Simulation summary

[DFT (PBEsol)] (Dy, Ta) co-doped rutile TiO2 with 1 Dy and 1 Ta on Ti sites in 16 formula units, most stable configuration found, cell and ions fully relaxed, Cm symmetry, ideal rutile axes (a ≤ b) (remark: the same calculation in r2SCAN+rVV10 missed its lab check; the rutile cell can't hold a distortion that may lower it; functionals disagree on how polar it is; undoped rutile TiO2 comes out much too soft): soft-mode wavenumber along a = 39 cm^-1, soft-mode frequency along the b axis = 39 cm^-1, ω_soft (E ∥ c) = 65 cm^-1, fraction of the a-axis ionic permittivity due to the soft mode = 0.19, ratio of the soft-mode dielectric strength to the ionic permittivity along b = 0.19, soft-mode fraction of the ionic dielectric tensor component ε_ion,cc = 0.28
[DFT-LDA] CaO in the rock-salt structure with Mg occupying 1 of the 16 Ca sites in the cell, zero stress, Im-3m, pseudocubic axes a ≤ b ≤ c (remark: the same calculation in r2SCAN+rVV10 missed its lab check): soft-mode wavenumber along a = 197 cm^-1, soft-mode frequency along the b axis = 197 cm^-1, ω_soft (E ∥ c) = 197 cm^-1, fraction of the a-axis ionic permittivity due to the soft mode = 0.19, ratio of the soft-mode dielectric strength to the ionic permittivity along b = 0.19, soft-mode fraction of the ionic dielectric tensor component ε_ion,cc = 0.19